First-principles data

1. BeCaB14 [Imma, No. 74]: r²SCAN ⟨V_Bader⟩(Ca) 11.2 Å3, ⟨V_Bader⟩(Be) 1.8 Å3, ⟨V_Bader⟩(B) 7.8 Å3
2. BiSnSr4 [P4/mmm, No. 123]: r²SCAN ⟨V_Bader⟩(Sr) 25.8 Å3, ⟨V_Bader⟩(Sn) 77.6 Å3, ⟨V_Bader⟩(Bi) 73.2 Å3
3. Sn6V6Er [P6/mmm, No. 191]: r²SCAN ⟨V_Bader⟩(Er) 16.0 Å3, ⟨V_Bader⟩(V) 13.0 Å3, ⟨V_Bader⟩(Sn) 24.1 Å3
4. La4Si2O7S3 [I41/amd]: r²SCAN ⟨V_Bader⟩(La) 18.9 Å3, ⟨V_Bader⟩(Si) 2.8 Å3, ⟨V_Bader⟩(O) 14.2 Å3, ⟨V_Bader⟩(S) 28.7 Å3
5. Pb2BaCs2Se4 [C2/m, No. 12]: r²SCAN+rVV10 ⟨V_Bader⟩(Cs) 39.3 Å3, ⟨V_Bader⟩(Ba) 27.6 Å3, ⟨V_Bader⟩(Pb) 29.8 Å3, ⟨V_Bader⟩(Se) 42.1 Å3
6. Al2Ag3Zr2 [Cmmm, No. 65]: r²SCAN ⟨V_Bader⟩(Zr) 16.5 Å3, ⟨V_Bader⟩(Ag) 20.6 Å3, ⟨V_Bader⟩(Al) 17.1 Å3
7. Ag3Pd12Rh [P4/mmm, No. 123]: r²SCAN ⟨V_Bader⟩(Rh) 14.8 Å3, ⟨V_Bader⟩(Pd) 15.4 Å3, ⟨V_Bader⟩(Ag) 14.9 Å3
8. AlBa3Sb3 [Cmce, No. 64]: r²SCAN+rVV10 ⟨V_Bader⟩(Ba) 31.2 Å3, ⟨V_Bader⟩(Al) 10.7 Å3, ⟨V_Bader⟩(Sb) 55.1 Å3
9. Rh4MgSr [F-43m, No. 216]: r²SCAN ⟨V_Bader⟩(Sr) 15.8 Å3, ⟨V_Bader⟩(Mg) 6.7 Å3, ⟨V_Bader⟩(Rh) 20.6 Å3
10. In4Au2Y [P2_1/m, No. 11]: r²SCAN ⟨V_Bader⟩(Y) 17.5 Å3, ⟨V_Bader⟩(Au) 26.3 Å3, ⟨V_Bader⟩(In) 22.2 Å3
11. CuAgO2 [P6_3/mmc, No. 194]: r²SCAN+U ⟨V_Bader⟩(Ag) 17.4 Å3, ⟨V_Bader⟩(Cu) 7.7 Å3, ⟨V_Bader⟩(O) 10.9 Å3
12. Ag6TaF12 [R-3]: r²SCAN ⟨V_Bader⟩(Ag) 20.0 Å3, ⟨V_Bader⟩(Ta) 8.7 Å3, ⟨V_Bader⟩(F) 14.4 Å3